amorphous Ga-Zn-O with Ga:Zn = 1:1, O atom (bonded to 2 Ga and 1 Zn; 3.18 Å from the defect) at an O vacancy holding one H (charge +1; as H on metal; the missing O was bonded to 1 Ga and 3 Zn; nearest metals Zn at 1.7 Å, Zn at 2.0 Å, Ga at 2.1 Å, Zn at 2.9 Å and Ga at 3.4 Å)
functional: HSE06 on r²SCAN geometries
remark: such values missed their lab check; a learned potential made the glass
quadrupole coupling C_Q of ¹⁷O: 5.56 MHz

amorphous mixed oxide of indium, gallium and zinc in the atomic proportions 2:1:2, O atom (bonded to 2 In and 2 Zn; 3.37 Å from the defect) at an O vacancy holding one H (charge -1; as H on metal; the missing O was bonded to 3 In and 1 Zn; nearest metals In at 1.8 Å, In at 2.2 Å, Zn at 2.2 Å, In at 2.3 Å and Zn at 3.7 Å)
functional: DFT (r2SCAN)
remark: such values missed their lab check; a learned potential made the glass; it may ionize in a larger cell; metals trap two of the electrons, and in HSE06 such forms are almost never as stable as charge +1
quadrupole coupling C_Q of ¹⁷O: -1.98 MHz
field-gradient asymmetry η: 0.86

amorphous In-Ga-O with In:Ga = 1:2, O atom (bonded to 1 In and 2 Ga; 2.96 Å from the defect) at an O vacancy holding one H (charge -1; as H on metal; the missing O was bonded to 3 Ga; nearest metals Ga at 1.6 Å, Ga at 2.1 Å, Ga at 2.9 Å, In at 3.1 Å and In at 3.4 Å)
functional: HSE06 on r²SCAN geometries
remark: such values missed their lab check; a learned potential made the glass; metals trap two of the electrons, and in HSE06 such forms are almost never as stable as charge +1; includes a lasting rearrangement of the glass; the sign means little, as η is near 1
quadrupole coupling C_Q of ¹⁷O: 3.60 MHz

amorphous mixed oxide of indium, gallium and zinc in the atomic proportions 3:2:1, O atom (bonded to 3 In and 1 Ga; 2.40 Å from the defect) at an O vacancy (charge 0; the missing O was bonded to 2 In, 1 Ga and 1 Zn; nearest metals Ga at 1.5 Å, In at 2.1 Å, In at 2.6 Å, Zn at 2.9 Å and Zn at 3.0 Å)
functional: HSE06 on r²SCAN geometries
remark: such values missed their lab check; a learned potential made the glass
quadrupole coupling C_Q of ¹⁷O: -2.33 MHz

In2O3 (amorphous), O atom (bonded to 3 In at 2.04 to 2.11 Å) (the lower in coupling of 2 such), quenched structure 7, no defects
functional: HSE06 on r²SCAN geometries
remark: such values missed their lab check; a learned potential made the glass
quadrupole coupling C_Q of ¹⁷O: 5.36 MHz

amorphous mixed oxide of indium, gallium and zinc in the atomic proportions 2:3:1, O atom (bonded to 2 In, 1 Ga and 1 Zn; 3.39 Å from the defect) at interstitial H (charge -1; as H on metal; nearest metals Zn at 1.6 Å, Ga at 1.7 Å, Ga at 3.2 Å, Ga at 3.5 Å and Zn at 3.6 Å)
functional: DFT (r2SCAN)
remark: such values missed their lab check; a learned potential made the glass; usually not the lowest form at this charge
quadrupole coupling C_Q of ¹⁷O: 2.85 MHz
field-gradient asymmetry η: 0.89

amorphous In-Zn-O with In:Zn = 1:5, O atom (bonded to 1 In and 3 Zn; 3.20 Å from the defect) at an O vacancy (charge 0; the missing O was bonded to 1 In and 3 Zn; nearest metals Zn at 1.6 Å, Zn at 2.1 Å, Zn at 2.3 Å, In at 2.6 Å and Zn at 3.3 Å)
functional: DFT (r2SCAN)
remark: such values missed their lab check; a learned potential made the glass
quadrupole coupling C_Q of ¹⁷O: 1.98 MHz
field-gradient asymmetry η: 0.62

amorphous mixed oxide of indium, gallium and zinc in the atomic proportions 1:1:4, O atom (bonded to 2 In and 2 Zn; 2.50 Å from the defect) at an O vacancy (charge 0; the missing O was bonded to 2 In and 2 Zn; nearest metals In at 1.5 Å, Zn at 1.8 Å, Zn at 2.2 Å, Ga at 3.0 Å and In at 3.1 Å)
functional: LAK on r²SCAN geometries
remark: such values missed their lab check; a learned potential made the glass
quadrupole coupling C_Q of ¹⁷O: -2.46 MHz

amorphous In-Ga-Zn oxide (In:Ga:Zn = 10:1:1), O atom (bonded to 3 In; 3.09 Å from the defect) at an O vacancy holding one H (charge -1; as H on metal; the missing O was bonded to 3 In and 1 Zn; nearest metals In at 2.1 Å, In at 2.1 Å, Zn at 2.2 Å, In at 2.6 Å and Zn at 3.7 Å)
functional: DFT (r2SCAN)
remark: such values missed their lab check; a learned potential made the glass; it may ionize in a larger cell; metals trap two of the electrons, and in HSE06 such forms are almost never as stable as charge +1
quadrupole coupling C_Q of ¹⁷O: 2.94 MHz
field-gradient asymmetry η: 0.25

amorphous In-Ga oxide (In:Ga = 2:1), O atom (bonded to 2 In and 1 Ga; to 2 In and 2 Ga without the defect; 3.07 Å from the defect) at interstitial H (charge -1; as a hydroxyl; nearest metals Ga at 2.4 Å, In at 2.5 Å, In at 2.7 Å, In at 2.7 Å and In at 2.8 Å)
functional: LAK on r²SCAN geometries
remark: such values missed their lab check; a learned potential made the glass; metals trap two of the electrons, and in HSE06 such forms are almost never as stable as charge +1
quadrupole coupling C_Q of ¹⁷O: 3.75 MHz

amorphous In-Zn oxide (In:Zn = 2:1), O atom (bonded to 4 In; 3.41 Å from the defect) at an O vacancy holding two H (charge 0; as two H on metals; the missing O was bonded to 4 In; nearest metals In at 1.9 Å, In at 2.1 Å, In at 2.4 Å, In at 2.6 Å and In at 3.4 Å)
functional: HSE06 on r²SCAN geometries
remark: such values missed their lab check; a learned potential made the glass
quadrupole coupling C_Q of ¹⁷O: -2.19 MHz

amorphous mixed oxide of indium, gallium and zinc in the atomic proportions 4:1:1, O atom (bonded to 2 In and 1 Ga; 3.28 Å from the defect) at interstitial H (charge -1; as a hydroxyl; nearest metals Zn at 2.4 Å, In at 2.6 Å, In at 2.7 Å, In at 3.0 Å and In at 3.3 Å)
functional: HSE06 on r²SCAN geometries
remark: such values missed their lab check; a learned potential made the glass; metals trap two of the electrons, and in HSE06 such forms are almost never as stable as charge +1; includes a lasting rearrangement of the glass
quadrupole coupling C_Q of ¹⁷O: 5.15 MHz

amorphous In-Zn-O with In:Zn = 5:1, O atom (bonded to 4 In; 2.99 Å from the defect) at an O vacancy (charge +2; the missing O was bonded to 3 In; nearest metals In at 2.2 Å, In at 2.4 Å, In at 2.7 Å, Zn at 2.9 Å and In at 3.4 Å)
functional: LAK on r²SCAN geometries
remark: such values missed their lab check; a learned potential made the glass
quadrupole coupling C_Q of ¹⁷O: 1.57 MHz

amorphous Ga-Zn oxide (Ga:Zn = 2:1), O atom (bonded to 4 Zn; 3.15 Å from the defect) at interstitial H (charge +1; as a hydroxyl; nearest metals Ga at 2.3 Å, Zn at 2.6 Å, Zn at 2.6 Å, Ga at 3.1 Å and Zn at 3.1 Å)
functional: LAK on r²SCAN geometries
remark: such values missed their lab check; a learned potential made the glass; the sign means little, as η is near 1
quadrupole coupling C_Q of ¹⁷O: 1.89 MHz

amorphous Ga-Zn-O with Ga:Zn = 5:1, O atom (bonded to 3 Ga; 3.60 Å from the defect) at an O vacancy holding two H (charge 0; as two H on metals; the missing O was bonded to 3 Ga; nearest metals Ga at 1.7 Å, Ga at 1.9 Å, Ga at 2.0 Å, Ga at 3.2 Å and Zn at 3.2 Å)
functional: DFT (r2SCAN)
remark: such values missed their lab check; a learned potential made the glass; includes a lasting rearrangement of the glass
quadrupole coupling C_Q of ¹⁷O: 5.47 MHz
field-gradient asymmetry η: 0.44

amorphous In-Ga-Zn oxide (In:Ga:Zn = 1:3:6), O atom (bonded to 1 Ga and 2 Zn; to 1 Ga and 3 Zn without the defect; 2.75 Å from the defect) at an O vacancy with one H 3.7 Å away (charge -1; as H on metal; the missing O was bonded to 1 Ga and 3 Zn; the metals nearest to the vacant site are Ga at 1.3 Å, Ga at 1.7 Å, Zn at 2.3 Å, Zn at 3.3 Å and Zn at 3.4 Å)
functional: LAK on r²SCAN geometries
remark: such values missed their lab check; a learned potential made the glass; metals trap two of the electrons, and in HSE06 such forms are almost never as stable as charge +1
quadrupole coupling C_Q of ¹⁷O: 5.51 MHz

amorphous In-Zn-O with In:Zn = 1:1, O atom (bonded to 1 In and 2 Zn at 1.92 to 2.06 Å), quenched structure 7, no defects
functional: DFT (r2SCAN)
remark: such values missed their lab check; a learned potential made the glass
quadrupole coupling C_Q of ¹⁷O: 3.50 MHz
field-gradient asymmetry η: 0.67

amorphous Ga-Zn-O with Ga:Zn = 1:5, O atom (bonded to 1 Ga and 2 Zn at 1.81 to 1.92 Å), quenched structure 4, no defects
functional: HSE06 on r²SCAN geometries
remark: such values missed their lab check; a learned potential made the glass
quadrupole coupling C_Q of ¹⁷O: -4.55 MHz

amorphous In-Zn oxide (In:Zn = 1:2), O atom (bonded to 2 In and 3 Zn; 2.96 Å from the defect) at interstitial H (charge -1; as H on metal; nearest metals Zn at 1.6 Å, Zn at 1.7 Å, In at 2.8 Å, Zn at 2.8 Å and Zn at 3.3 Å)
functional: DFT (r2SCAN)
remark: such values missed their lab check; a learned potential made the glass; usually not the lowest form at this charge
quadrupole coupling C_Q of ¹⁷O: -3.17 MHz
field-gradient asymmetry η: 0.38

amorphous In-Ga-Zn oxide (In:Ga:Zn = 1:4:1), O atom (neighbours Ga at 1.81 Å (which has 4 O), Zn at 1.88 Å (4 O), Zn at 2.05 Å (4 O); 2.63 Å from the defect) at an O vacancy (charge +2; the missing O was bonded to 2 In and 1 Ga; nearest metals In at 2.3 Å, Ga at 2.7 Å, In at 2.8 Å, Ga at 3.1 Å and Ga at 3.3 Å)
functional: DFT (r2SCAN)
remark: such values missed their lab check; a learned potential made the glass
quadrupole coupling C_Q of ¹⁷O: -5.14 MHz
field-gradient asymmetry η: 0.72

amorphous In-Zn oxide (In:Zn = 1:3), O atom (of a hydroxyl; neighbours Zn at 2.01 Å (which has 4 O), In at 2.10 Å (5 O), In at 2.54 Å (6 O); H at 0.997 Å; 1.0 Å from the defect) at interstitial H (charge +1; as a hydroxyl; nearest metals Zn at 2.3 Å, Zn at 2.5 Å, In at 2.8 Å, In at 2.8 Å and In at 3.0 Å)
functional: HSE06 on r²SCAN geometries
remark: such values missed their lab check; a learned potential made the glass; includes a lasting rearrangement of the glass
quadrupole coupling C_Q of ¹⁷O: -4.58 MHz
field-gradient asymmetry η: 0.51

amorphous In-Ga oxide (In:Ga = 3:1), O atom (bonded to 2 In and 1 Ga at 1.94 to 2.09 Å), defect-free, quenched sample 7
functional: HSE06 on r²SCAN geometries
remark: such values missed their lab check; a learned potential made the glass
quadrupole coupling C_Q of ¹⁷O: 5.42 MHz

InGaZnO4 (amorphous), O atom (bonded to 1 In, 1 Ga and 1 Zn; to 1 In, 1 Ga and 2 Zn without the defect; 3.57 Å from the defect) at an O vacancy holding two H (charge 0; as one H on metal and a hydroxyl; the missing O was bonded to 3 In; nearest metals In at 2.0 Å, In at 2.2 Å, In at 2.3 Å, Zn at 3.0 Å and In at 3.2 Å)
functional: DFT (r2SCAN)
remark: such values missed their lab check; a learned potential made the glass; includes a lasting rearrangement of the glass
quadrupole coupling C_Q of ¹⁷O: 5.57 MHz
field-gradient asymmetry η: 0.72

amorphous In-Ga-Zn oxide (In:Ga:Zn = 5:1:6), O atom (bonded to 3 In and 1 Zn; 2.62 Å from the defect) at interstitial H (charge -1; as H on metal; nearest metals Zn at 1.6 Å, Zn at 1.9 Å, In at 2.0 Å, Zn at 2.2 Å and In at 3.4 Å)
functional: DFT (r2SCAN)
remark: such values missed their lab check; a learned potential made the glass; usually not the lowest form at this charge
quadrupole coupling C_Q of ¹⁷O: 3.09 MHz
field-gradient asymmetry η: 0.15

amorphous mixed oxide of indium, gallium and zinc in the atomic proportions 2:1:3, O atom (bonded to 2 In and 2 Ga; 3.65 Å from the defect) at interstitial H (charge -1; as a hydroxyl; nearest metals Zn at 2.3 Å, In at 2.5 Å, Zn at 2.6 Å, In at 2.8 Å and In at 2.8 Å)
functional: LAK on r²SCAN geometries
remark: such values missed their lab check; a learned potential made the glass; it may ionize in a larger cell; metals trap two of the electrons, and in HSE06 such forms are almost never as stable as charge +1
quadrupole coupling C_Q of ¹⁷O: 2.43 MHz

amorphous mixed oxide of indium, gallium and zinc in the atomic proportions 1:3:2, O atom (bonded to 1 In and 2 Ga; 2.70 Å from the defect) at an O vacancy (charge 0; the missing O was bonded to 3 Ga; nearest metals Ga at 1.6 Å, Ga at 2.5 Å, Zn at 2.6 Å, Ga at 2.6 Å and Ga at 3.3 Å)
functional: HSE06 on r²SCAN geometries
remark: such values missed their lab check; a learned potential made the glass; the sign means little, as η is near 1
quadrupole coupling C_Q of ¹⁷O: -3.48 MHz

amorphous In-Ga-Zn oxide (In:Ga:Zn = 4:2:3), O atom (bonded to 4 In; 3.97 Å from the defect) at an O vacancy with one H 3.4 Å away (charge -1; as H on metal; the missing O was bonded to 1 In, 1 Ga and 2 Zn; the metals nearest to the vacant site are In at 1.4 Å, In at 2.1 Å, In at 2.1 Å, Zn at 3.0 Å and Ga at 3.4 Å)
functional: LAK on r²SCAN geometries
remark: such values missed their lab check; a learned potential made the glass; metals trap two of the electrons, and in HSE06 such forms are almost never as stable as charge +1
quadrupole coupling C_Q of ¹⁷O: 2.27 MHz

amorphous Ga-Zn oxide (Ga:Zn = 1:2), O atom (bonded to 1 Ga and 3 Zn; 3.94 Å from the defect) at an O vacancy holding two H (charge +2; as one H on metal and a hydroxyl; the missing O was bonded to 1 Ga and 3 Zn; nearest metals Ga at 1.7 Å, Zn at 2.3 Å, Zn at 2.8 Å, Zn at 3.0 Å and Zn at 3.4 Å)
functional: HSE06 on r²SCAN geometries
remark: such values missed their lab check; a learned potential made the glass
quadrupole coupling C_Q of ¹⁷O: 2.79 MHz

amorphous mixed oxide of indium, gallium and zinc in the atomic proportions 3:1:1, O atom (bonded to 3 In and 1 Zn; 3.15 Å from the defect) at an O vacancy holding one H (charge +1; as H on metal; the missing O was bonded to 2 In and 2 Zn; nearest metals Zn at 1.7 Å, Zn at 1.8 Å, In at 2.5 Å, In at 2.7 Å and Zn at 3.6 Å)
functional: DFT (r2SCAN)
remark: such values missed their lab check; a learned potential made the glass
quadrupole coupling C_Q of ¹⁷O: -1.85 MHz
field-gradient asymmetry η: 0.73

amorphous mixed oxide of indium, gallium and zinc in the atomic proportions 3:1:2, O atom (bonded to 3 In and 1 Zn; 3.29 Å from the defect) at interstitial H (charge -1; as H on metal; nearest metals Zn at 1.6 Å, Zn at 1.8 Å, Zn at 3.0 Å, Zn at 3.6 Å and Ga at 3.7 Å)
functional: LAK on r²SCAN geometries
remark: such values missed their lab check; a learned potential made the glass; usually not the lowest form at this charge; includes a lasting rearrangement of the glass
quadrupole coupling C_Q of ¹⁷O: -1.28 MHz

amorphous mixed oxide of indium, gallium and zinc in the atomic proportions 1:2:1, O atom (neighbours Ga at 1.88 Å (which has 4 O), In at 2.07 Å (4 O), Zn at 2.09 Å (4 O), Ga at 2.11 Å (5 O); 2.47 Å from the defect) at an O vacancy (charge +2; the missing O was bonded to 2 In, 1 Ga and 1 Zn; nearest metals Ga at 2.1 Å, In at 2.3 Å, Zn at 2.6 Å, In at 3.1 Å and Zn at 3.3 Å)
functional: DFT (r2SCAN)
remark: such values missed their lab check; a learned potential made the glass
quadrupole coupling C_Q of ¹⁷O: 3.38 MHz
field-gradient asymmetry η: 0.46

amorphous In-Ga-O with In:Ga = 1:5, O atom (bonded to 3 Ga at 1.82 to 2.00 Å), quenched structure 4, no defects
functional: HSE06 on r²SCAN geometries
remark: such values missed their lab check; a learned potential made the glass
quadrupole coupling C_Q of ¹⁷O: 5.04 MHz